Computed values

* bixbyite diindium trioxide (Ia-3, #206), In-site Be, In site symmetry C2, defect charge -1, Be off-site, excl. free-carrier scattering, N_def = 1e20 cm^-3: HSE06 (partly with r²SCAN force constants) + T-matrix and Boltzmann transport (remark: the same calculation in r2SCAN missed its lab check on dopants that give free carriers; the defect's scattering is probably a little low) relative lowering of the 300 K lattice thermal conductivity 14 %, additional thermal resistivity at 300 K 13 m K/kW
* zinc-blende GeSi (F-43m, #216), Ge-site Sn, ordered approximant, 1×10²⁶ neutral defects/m³: PBEsol (partly with r²SCAN force constants) + T-matrix and Boltzmann transport (remark: the same calculation in r2SCAN missed its lab check; the real, disordered material conducts heat much less well) relative lowering of the 300 K lattice thermal conductivity 41 %, additional thermal resistivity at 300 K 6.3 m K/kW
* 3C-SiC (F-43m), interstitial Fe, charge +2, no free-carrier scattering, 1e20 defects/cm³: r²SCAN + T-matrix and Boltzmann transport (remark: this method missed its lab check on dopants that give free carriers; the defect's scattering is probably a little low; may not be converged in the phonon mesh) relative lowering of the 300 K lattice thermal conductivity 49 %, additional thermal resistivity at 300 K 1.9 m K/kW
* GaAs (gallium monoarsenide), Al at an interstitial site, [defect] = 1×10²⁰ cm⁻³, q = +3, ignoring scattering from mobile carriers: HSE06 (partly with r²SCAN force constants) + T-matrix and Boltzmann transport (remark: the same calculation in r2SCAN missed its lab check on dopants that give free carriers; the defect's scattering is probably a little low) relative lowering of the 300 K lattice thermal conductivity 41 %, additional thermal resistivity at 300 K 15 m K/kW
* GaN (gallium mononitride), Ga-site Sc, defect charge q = 0, n_def = 1 × 10^20 cm^-3, orientation-averaged: r²SCAN + T-matrix and Boltzmann transport (remark: this method missed its lab check) relative lowering of the 300 K lattice thermal conductivity 28 %, additional thermal resistivity at 300 K 1.6 m K/kW
* ZnInGaO4 (IGZO) (R3m, #160), Zn-site Ta, orientationally averaged, ordered configuration, 1×10²⁰ cm⁻³ defects in the +3 charge state, without scattering by free carriers: r²SCAN + T-matrix and Boltzmann transport (remark: this method missed its lab check on dopants that give free carriers; the defect's scattering is probably a little low; the real, disordered material conducts heat much less well; probably a little high, from the phonon mesh) relative lowering of the 300 K lattice thermal conductivity 33 %, additional thermal resistivity at 300 K 20 m K/kW
* rutile germanium(IV) oxide (P42/mnm, #136), Ge-site Si, defect charge q = 0, n_def = 1 × 10^20 cm^-3, orientation-averaged: r²SCAN + T-matrix and Boltzmann transport (remark: this method missed its lab check) relative lowering of the 300 K lattice thermal conductivity 7.3 %, additional thermal resistivity at 300 K 1.5 m K/kW
* alpha-aluminum(III) oxide (R-3c, #167), Al-site C, defect charge +1, C in a relaxed off-site position, scattering by free carriers excluded, 1e20 defects per cm³, mean over crystal directions: PBEsol (partly with r²SCAN force constants) + T-matrix and Boltzmann transport (remark: the same calculation in r2SCAN missed its lab check on dopants that give free carriers; the defect's scattering is probably a little low) relative lowering of the 300 K lattice thermal conductivity 23 %, additional thermal resistivity at 300 K 8.2 m K/kW
* AlN (aluminium nitride), Al-site Sb, defect charge q = 0, n_def = 1 × 10^20 cm^-3, orientation-averaged: HSE06 (partly with r²SCAN force constants) + T-matrix and Boltzmann transport (remark: the same calculation in r2SCAN missed its lab check) relative lowering of the 300 K lattice thermal conductivity 70 %, additional thermal resistivity at 300 K 6.9 m K/kW
* zinc-blende boron nitride, vacancy on the N sublattice, [defect] = 1×10²⁰ cm⁻³, q = +3, ignoring scattering from mobile carriers: HSE06 (partly with r²SCAN force constants) + T-matrix and Boltzmann transport (remark: the same calculation in r2SCAN missed its lab check on dopants that give free carriers; the defect's scattering is probably a little low; a lower structure may have been missed; this charge state may not be the stable one) relative lowering of the 300 K lattice thermal conductivity 68 %, additional thermal resistivity at 300 K 2.3 m K/kW
* C (Fd-3m), interstitial Fe, charge +1, 1 unpaired electron, no free-carrier scattering, 1e20 defects/cm³: r²SCAN + T-matrix and Boltzmann transport (remark: this method missed its lab check on dopants that give free carriers; leaves out scattering by the defect's spin or reorientation) relative lowering of the 300 K lattice thermal conductivity 83 %, additional thermal resistivity at 300 K 2.0 m K/kW
* zinc-blende InP (F-43m), Se on P's site, charge +1, no free-carrier scattering, 1e20 defects/cm³: PBEsol (partly with r²SCAN force constants) + T-matrix and Boltzmann transport (remark: the same calculation in r2SCAN missed its lab check on dopants that give free carriers; the defect's scattering is probably a little low) relative lowering of the 300 K lattice thermal conductivity 43 %, additional thermal resistivity at 300 K 15 m K/kW